Calculated properties

| Crystal | Space group | System | Functional | Remark | Density-of-states mass of the electrons in HSE06 [mₑ] |
|---|---|---|---|---|---|
| Ho$_3$ScO$_6$ | Ia$\bar{3}$ | - | HSE06 with spin-orbit coupling where it matters, at 300 K | without spin-orbit coupling | 0.59 |
| BaTaO$_2$N (barium tantalum oxynitride) | P4/mmm | - | HSE06 with spin-orbit coupling where it matters, at 300 K | - | 0.41 |
| perovskite lanthanum indate | - | - | HSE06 with spin-orbit coupling where it matters, at 300 K | - | 0.44 |
| AlTaO$_4$ (aluminum tantalate) | C2/m | - | HSE06 with spin-orbit coupling where it matters, at 300 K | - | 2.49 |
| Gd$_3$GaO$_6$ | Cmc2$_1$ | carriers: electrons | HSE06 with spin-orbit coupling where it matters, at 300 K | without spin-orbit coupling | 0.45 |
| cubic perovskite barium stannate | - | - | HSE06 with spin-orbit coupling where it matters, at 300 K | - | 0.20 |
| alpha-Al$_4$SiC$_4$ | - | - | HSE06 with spin-orbit coupling where it matters, at 300 K | - | 0.75 |
| In$_2$O$_3$ (indium oxide) | Pnma | - | HSE06 with spin-orbit coupling where it matters, at 300 K | - | 0.17 |